{"formula": "initially bare Al(111), then modified (added O: 10.9 per nm²)", "case": "recoil ejection of O from the surface, kick along the outward normal to the O atom, which has 3 O-Al bonds to the surface and lies 0.02 Å below the highest atom, 0.83 nm² cell at 0 K, one trajectory after a recoil of 10.81 eV", "xc": "r2SCAN molecular dynamics", "E⊥(O) at t = 4.82 fs [eV]": 9.37, "E⊥(O) at t = 10.29 fs [eV]": 6.36, "E⊥(O) at t = 15.91 fs [eV]": 4.05, "E⊥(O) at t = 24.4 fs [eV]": 2.67, "E⊥(O) at t = 34.61 fs [eV]": 1.89, "E⊥(O) at t = 44.48 fs [eV]": 1.46}
{"formula": "surface obtained by adding 9.1 O atoms per nm² to bare Cu(111)", "case": "recoil ejection of O from the surface, O sitting 1.45 Å below the top atom, 4-fold coordinated to substrate Cu, one run after a 7.426 eV kick straight out along the normal, lateral cell area 0.66 nm², 0 K", "xc": "r2SCAN molecular dynamics", "E⊥(O) at t = 5.8 fs [eV]": 6.59, "E⊥(O) at t = 12.15 fs [eV]": 5.13, "E⊥(O) at t = 18.14 fs [eV]": 4.06, "E⊥(O) at t = 26.28 fs [eV]": 3.05, "E⊥(O) at t = 35.59 fs [eV]": 2.23, "E⊥(O) at t = 46.14 fs [eV]": 1.60}
{"formula": "unterminated amorphous HfO2", "case": "recoil ejection of O from the surface, O sitting 2.20 Å below the top atom, 4-fold coordinated to substrate Hf, one run after a 11.48 eV kick straight out along the normal, lateral cell area 1.19 nm², 0 K", "xc": "r2SCAN molecular dynamics", "remark": "a learned potential made the glass", "E⊥(O) at t = 48.05 fs [eV]": 1.51, "E⊥(O) at t = 61.43 fs [eV]": 1.12, "E⊥(O) at t = 73.87 fs [eV]": 0.97}